First-principles data

Formula & Space group & System & Theory & Result \\
\hline
rhombohedral RbNa2AsCl6 & R-3, #148 & - & HSE06 & formation energy -1.45 eV atom⁻¹ \\
monoclinic Sr3Al2Ge4(110) slab & C2/m, #12 & 7.9 Å film & HSE06 & valence band maximum below the vacuum level 3.03 eV \\
tetragonal Fe6GaGe & P4/mmm, #123 & lead-for-germanium substitution (Pb_{Ge}), 1 in 4 & r2SCAN & density of states N(E) averaged over approximately EF ± 0.4 eV 0.486 states/eV per atom; spin polarization near EF -15.56 %; total spin moment per cell 59.95 Bohr magnetons; largest on-site spin moment 2.628 Bohr magnetons \\
monoclinic Mg2TeO5 & C2/c, #15 & indium-for-magnesium substitution (In_{Mg}), 8.33% In & HSE06 & computed widest DOS gap near the Fermi level EF 3.681 eV; computed energy gap between occupied and unoccupied states 0.000 eV \\